DFT results

Q: What does r²SCAN give for Ga$_{3}$ZnCa [I4mm, No. 107]?
A: The volume per atom is 19.1 Å^3/atom.

Q: What does r²SCAN+rVV10 give for the Bi$_{2}$TlTe$_{4}$ (0001) surface [R-3m, No. 166]?
A: The E$_{vac}$ − E$_{F}$ is 5.41 eV.

Task: estimate the r²SCAN+rVV10 result for Ti$_{7}$HfBa$_{8}$O$_{24}$ [I4mm, No. 107].
Answer: formation energy from the elements -3.51 eV per atom

Task: estimate the r²SCAN result for Ta$_{2}$HfGeC$_{2}$ [P6$_{3}$/mmc, No. 194].
Answer: mass density 13.02 g/cm3, energy relative to the most stable decomposition products 22 meV/atom, E$_{coh}$ 7.62 eV per atom and D(E$_{F}$) 0.36 per eV per atom